When Na3LiSn2O6 (C2/m) is calculated with r²SCAN, the tin 5s occupation number per atom is 0.7, the Sn 5s-band center vs. VBM (occupied states) is -5.39 eV, the tin 5p occupation number per atom is 0.9, the Sn 5p-band center vs. VBM (occupied states) is -2.93 eV, the oxygen 2p occupation number per atom is 5.1 and the O 2p-band center vs. VBM (occupied states) is -1.34 eV.
We ran r²SCAN on Zr<sub>6</sub>NS (R32) and found that its spectral reflectance R(λ) at 450 nm is 50 %, its spectral reflectance R(λ) at 550 nm is 51 %, its spectral reflectance R(λ) at 633 nm is 51 % and its spectral reflectance R(λ) at 650 nm is 52 %.